Simulation summary

Task: estimate the MACE-MPA-0 (machine-learned potential) result for Cu$_3$In$_2$ScO$_6$ [C2/m].
Answer: shear modulus (VRH average) 34.40 GPa, Young's modulus (Voigt–Reuss–Hill average) 93.84 GPa, ν$_H$ 0.364, longitudinal wave velocity of the polycrystalline aggregate 5.380 km/s, v$_t$ (polycrystal) 2.488 km/s and Debye temperature (elastic) 346.4 K

Task: estimate the GFN1-xTB (tight binding) result for rhombohedral WS$_2$ (remark: doubtful: it relaxed to a cell whose proportions differ from the given one's by over 8%).
Answer: shear modulus (VRH average) 38.57 GPa, Young's modulus (Voigt–Reuss–Hill average) 95.88 GPa, E − E_2H -1.12 meV/atom and ν$_H$ 0.243
Experimentally, WS2 (P63/mmc) has a Young's modulus of 302.4 GPa (monolayer).

Task: estimate the PET-OMat-S (machine-learned potential) result for Co$_3$Pt$_2$Mn$_2$ [I4/mmm].
Answer: shear modulus (VRH average) 113.2 GPa, Young's modulus (Voigt–Reuss–Hill average) 283.2 GPa, elastic stiffness coefficient c$_{11}$ 400.4 GPa, elastic stiffness coefficient c$_{12}$ 69.75 GPa, elastic stiffness coefficient c$_{13}$ 128.4 GPa and elastic stiffness coefficient c$_{33}$ 263.3 GPa

Task: estimate the Stillinger-Weber (force field) result for Cd$_3$ZnS$_4$ [P-43m].
Answer: shear modulus (VRH average) 38.56 GPa, Young's modulus (Voigt–Reuss–Hill average) 96.48 GPa, elastic stiffness coefficient c$_{11}$ 107.7 GPa, elastic stiffness coefficient c$_{12}$ 43.07 GPa, elastic stiffness coefficient c$_{44}$ 43.40 GPa and ν$_H$ 0.251

Task: estimate the PET-OMat-S (machine-learned potential) result for MgVPBr [P4/mmm].
Answer: shear modulus (VRH average) 36.17 GPa and Young's modulus (Voigt–Reuss–Hill average) 90.13 GPa

Q: What does DFT (PBEsol) give for wurtzite GaAs (on the lattice of AlAs)?
A: The shear modulus (VRH average) is 41.97 GPa, the Young's modulus (Voigt–Reuss–Hill average) is 103.7 GPa, the elastic stiffness coefficient c$_{11}$ is 127.8 GPa, the elastic stiffness coefficient c$_{12}$ is 42.03 GPa and the elastic stiffness coefficient c$_{13}$ is 25.56 GPa.
Measurements on unstrained GaAs (F-43m) find a shear modulus of 46.6 GPa and a Young's modulus of 117 GPa.

Task: estimate the PET-OMat-S (machine-learned potential) result for ilmenite-type ZnSnO$_3$.
Answer: shear modulus (VRH average) 35.08 GPa, Young's modulus (Voigt–Reuss–Hill average) 97.28 GPa, elastic stiffness coefficient c$_{11}$ 266.3 GPa, elastic stiffness coefficient c$_{12}$ 130.7 GPa, elastic stiffness coefficient c$_{13}$ 83.20 GPa and elastic stiffness coefficient c$_{33}$ 191.9 GPa

Task: estimate the SevenNet-0 (machine-learned potential) result for KPdF$_3$ [Pm-3m].
Answer: shear modulus (VRH average) 17.22 GPa, Young's modulus (Voigt–Reuss–Hill average) 47.36 GPa, elastic stiffness coefficient c$_{11}$ 99.87 GPa, elastic stiffness coefficient c$_{12}$ 45.04 GPa, elastic stiffness coefficient c$_{44}$ 12.50 GPa and ν$_H$ 0.375

Q: What does MACE-MPA-0 (machine-learned potential) give for 4H-Ag [P6$_3$/mmc]?
A: The shear modulus (VRH average) is 26.85 GPa, the Young's modulus (Voigt–Reuss–Hill average) is 72.54 GPa, the elastic stiffness coefficient c$_{11}$ is 120.0 GPa, the elastic stiffness coefficient c$_{12}$ is 70.81 GPa, the elastic stiffness coefficient c$_{13}$ is 52.27 GPa and the elastic stiffness coefficient c$_{33}$ is 139.4 GPa.
In experiments on Ag (Fm-3m), the shear modulus is 28 GPa (approximate). In experiments on Ag (fcc, Fm-3m), the Young's modulus is 76 GPa.

Task: estimate the PET-MAD-S 1.6 (machine-learned potential) result for ZnAl$_7$ [R-3m].
Answer: shear modulus (VRH average) 33.33 GPa, Young's modulus (Voigt–Reuss–Hill average) 88.28 GPa, elastic stiffness coefficient c$_{11}$ 130.2 GPa, elastic stiffness coefficient c$_{12}$ 61.22 GPa, elastic stiffness coefficient c$_{13}$ 59.15 GPa and elastic stiffness coefficient c$_{33}$ 133.9 GPa

Q: What does PET-OMAD-S (machine-learned potential) give for B2 IrAl [Pm-3m]?
A: The shear modulus (VRH average) is 113.7 GPa, the Young's modulus (Voigt–Reuss–Hill average) is 292.2 GPa, the elastic stiffness coefficient c$_{11}$ is 349.3 GPa, the elastic stiffness coefficient c$_{12}$ is 165.8 GPa, the elastic stiffness coefficient c$_{44}$ is 131.2 GPa and the ν$_H$ is 0.285.

Task: estimate the DFT (PBEsol) result for spinel ZnIn$_2$O$_4$.
Answer: shear modulus (VRH average) 60.27 GPa, Young's modulus (Voigt–Reuss–Hill average) 159.4 GPa, elastic stiffness coefficient c$_{11}$ 212.8 GPa, elastic stiffness coefficient c$_{12}$ 118.6 GPa and elastic stiffness coefficient c$_{44}$ 71.09 GPa

Q: What does PET-MAD-S 1.6 (machine-learned potential) give for TaNbP2 [Imm2]?
A: The shear modulus (VRH average) is 115.0 GPa, the Young's modulus (Voigt–Reuss–Hill average) is 282.6 GPa, the ν$_H$ is 0.229, the longitudinal wave velocity of the polycrystalline aggregate is 6.104 km/s, the v$_t$ (polycrystal) is 3.618 km/s and the Debye temperature (elastic) is 474.7 K.

Q: What does MACE-MPA-0+D3(BJ) (machine-learned potential) give for BeCd$_4$Zn$_3$Se$_8$ [Pm]?
A: The shear modulus (VRH average) is 18.54 GPa and the Young's modulus (Voigt–Reuss–Hill average) is 50.01 GPa.

Task: estimate the MACE-MPA-0 (machine-learned potential) result for NbAl5 [R-3c].
Answer: shear modulus (VRH average) 74.76 GPa, Young's modulus (Voigt–Reuss–Hill average) 188.0 GPa, elastic stiffness coefficient c$_{11}$ 200.9 GPa, elastic stiffness coefficient c$_{12}$ 84.84 GPa, elastic stiffness coefficient c$_{13}$ 75.63 GPa and elastic stiffness coefficient c$_{33}$ 304.3 GPa

Task: estimate the MACE-MPA-0 (machine-learned potential) result for cubic perovskite SrZrO$_3$.
Answer: shear modulus (VRH average) 87.84 GPa, Young's modulus (Voigt–Reuss–Hill average) 222.0 GPa, elastic stiffness coefficient c$_{11}$ 315.9 GPa, elastic stiffness coefficient c$_{12}$ 77.00 GPa, elastic stiffness coefficient c$_{44}$ 71.38 GPa and ν$_H$ 0.264
When SrZrO3 (Pnma) is measured, the Poisson's ratio is 0.25. When SrZrO3 (perovskite, Pnma) is measured, the Young's modulus is 170 GPa.

Task: estimate the GFN1-xTB (tight binding) result for In$_2$GaAlP$_4$ [P3m1].
Answer: shear modulus (VRH average) 29.90 GPa, Young's modulus (Voigt–Reuss–Hill average) 78.55 GPa, elastic stiffness coefficient c$_{11}$ 110.0 GPa, elastic stiffness coefficient c$_{12}$ 49.82 GPa, elastic stiffness coefficient c$_{13}$ 42.73 GPa and elastic stiffness coefficient c$_{33}$ 143.4 GPa

Q: What does PET-OMAD-S (machine-learned potential) give for WMoAl$_{10}$ [P312]?
A: The shear modulus (VRH average) is 96.47 GPa, the Young's modulus (Voigt–Reuss–Hill average) is 232.8 GPa, the elastic stiffness coefficient c$_{11}$ is 245.4 GPa, the elastic stiffness coefficient c$_{12}$ is 63.01 GPa, the elastic stiffness coefficient c$_{13}$ is 74.41 GPa and the elastic stiffness coefficient c$_{33}$ is 280.8 GPa.

Q: What does MACE-MPA-0 (machine-learned potential) give for Ni$_3$Cu$_3$Sn$_2$ [Amm2]?
A: The shear modulus (VRH average) is 49.15 GPa and the Young's modulus (Voigt–Reuss–Hill average) is 131.0 GPa.

Task: estimate the DFT (PBEsol) result for Hg$_2$SeTe [P3m1] (on the lattice of Cd2SeTe) (remark: doubtful).
Answer: shear modulus (VRH average) 11.90 GPa, Young's modulus (Voigt–Reuss–Hill average) 33.06 GPa, elastic stiffness coefficient c$_{11}$ 65.85 GPa, elastic stiffness coefficient c$_{12}$ 45.75 GPa, elastic stiffness coefficient c$_{13}$ 36.10 GPa and elastic stiffness coefficient c$_{33}$ 80.94 GPa

Q: What does PET-MAD-S 1.6 (machine-learned potential) give for CaF2-type PtAl$_2$?
A: The shear modulus (VRH average) is 33.26 GPa, the Young's modulus (Voigt–Reuss–Hill average) is 91.74 GPa, the elastic stiffness coefficient c$_{11}$ is 170.0 GPa, the elastic stiffness coefficient c$_{12}$ is 104.6 GPa, the elastic stiffness coefficient c$_{44}$ is 33.64 GPa and the ν$_H$ is 0.379.

Q: What does DFT (PBEsol) give for InGaSb$_2$ [P3m1] (remark: doubtful)?
A: The shear modulus (VRH average) is 24.05 GPa, the Young's modulus (Voigt–Reuss–Hill average) is 61.41 GPa, the elastic stiffness coefficient c$_{11}$ is 79.67 GPa, the elastic stiffness coefficient c$_{12}$ is 30.93 GPa, the elastic stiffness coefficient c$_{13}$ is 23.65 GPa and the elastic stiffness coefficient c$_{33}$ is 97.66 GPa.

Q: What does DFT-LDA give for Al$_2$PAs [P3m1]?
A: The shear modulus (VRH average) is 44.13 GPa, the Young's modulus (Voigt–Reuss–Hill average) is 112.3 GPa, the elastic stiffness coefficient c$_{11}$ is 150.0 GPa, the elastic stiffness coefficient c$_{12}$ is 53.33 GPa and the elastic stiffness coefficient c$_{13}$ is 43.94 GPa.

Q: What does PET-OMat-S (machine-learned potential) give for InAuSb$_2$ [R3m]?
A: The shear modulus (VRH average) is 6.49 GPa, the Young's modulus (Voigt–Reuss–Hill average) is 18.54 GPa, the elastic stiffness coefficient c$_{11}$ is 60.40 GPa, the elastic stiffness coefficient c$_{12}$ is 37.54 GPa, the elastic stiffness coefficient c$_{13}$ is 36.28 GPa and the elastic stiffness coefficient c$_{33}$ is 51.74 GPa.